Compound  Symmetry  Case  Functional  Remark  Result
RhCuSe₄  #10  Fe-for-Cu substitution (Fe_Cu), sublattice concentration 1/4  HSE  -  total spin moment per cell 2.998 μ_B; maximum local spin moment 3.176 μ_B
(10-10) Ti₃TaNb₂Ru₆ surface  #164  slab thickness = 11.4 Å  HISS  doubtful: it includes the strain energy of another functional's geometry  surface energy 2.79 J/m^2